Within PBEsol on HSE06 geometries, F on O's site next to a vacancy of La in hexagonal La2O3 [P-3m1] (charge -3, spin 1/2, on the O site with 4 La at a mean 2.39 Å, about Cs symmetry, nucleus: La with 7 O at 2.31 to 2.72 Å, 3.96 Å from the atom with the most spin, mean of 2 alike) (remark: hardly checked against measurements for such a metal; the orbital term is left out, and may be large; the isotropic part lacks core polarization) is found to have an isotropic ¹³⁹La hyperfine coupling a of 17.6 MHz and an axial ¹³⁹La hyperfine coupling b (A∥ = a + 2b) of 0.29 MHz.